formula  case  theory  remark  size of the quadrupole coupling C_Q of ²H (mean over 31 sites) [MHz]  size of the quadrupole coupling C_Q of ²H (lowest of 31 sites) [MHz]  size of the quadrupole coupling C_Q of ²H (highest of 31 sites) [MHz]  scatter (1σ) of the size of the quadrupole coupling C_Q of ²H (over 31 sites) [MHz]  size of the quadrupole coupling C_Q of ²H (mean over the 3 sites where it's bonded to 1 Ga) [MHz]  size of the quadrupole coupling C_Q of ²H (mean over the 3 sites where it's bonded to 1 Ga and 1 Zn) [MHz]
InGaZnO₄ in a low-density amorphous state at 5.53 g/cm³  H on metal at interstitial H (charge -1)  LAK on r2SCAN geometries  such values missed their lab check, which had only other elements; a learned potential made the glass; some sites include a lasting rearrangement of the glass; most sites probably have a lower form  0.059  0.030  0.090  0.017  0.085  0.071